Simulation summary

WReAlSi (space group P4/nmm) by r²SCAN => magnetic moment 0.00 Bohr magnetons per atom
Zn20Al19As18P3S20 (space group Cm) by r2SCANh => magnetic moment 0.00 Bohr magnetons per atom
MgCoCrO4 (space group Imma) by r²SCAN => magnetic moment 0.00 Bohr magnetons per atom
Y6VO12 (space group R-3) by r²SCAN => magnetic moment 0.05 Bohr magnetons per atom
Hf9C6As4 (space group P-3m1) by r²SCAN => magnetic moment 0.00 Bohr magnetons per atom
low-temperature lawsonite CaAl2Si2O7(OH)2·H2O (space group Pna21) by r²SCAN => magnetic moment 0.00 Bohr magnetons per atom
RbKTa2Te2O12 (space group Imm2) by r²SCAN => magnetic moment 0.00 Bohr magnetons per atom
Lu4Ta12O35S (space group Cm) by r2SCANh => magnetic moment 0.00 Bohr magnetons per atom
SrLaMgFeO6 (space group R3) by r2SCAN+rVV10 => magnetic moment 0.00 Bohr magnetons per atom
Ni7In4 (space group P63/mmc) by r²SCAN => magnetic moment 0.00 Bohr magnetons per atom
K24Ir8O33 (space group Fmm2) by r2SCANh (remark: the magnetic order is undecided) => magnetic moment 0.06 Bohr magnetons per atom
Zr15N16 (space group P-6m2) by r²SCAN => magnetic moment 0.00 Bohr magnetons per atom
NiNb2O6 (space group Pbcn) by r2SCAN+U+rVV10 (remark: the magnetic order is undecided) => magnetic moment 0.22 Bohr magnetons per atom
CsGa(SeO4)2 (space group P-3) by r2SCAN+rVV10 => magnetic moment 0.00 Bohr magnetons per atom
LiLu2AgO4 (space group P2/m) by r2SCAN+rVV10 => magnetic moment 0.00 Bohr magnetons per atom
CsRb3Lu4O8 (space group R-3m) by r²SCAN => magnetic moment 0.00 Bohr magnetons per atom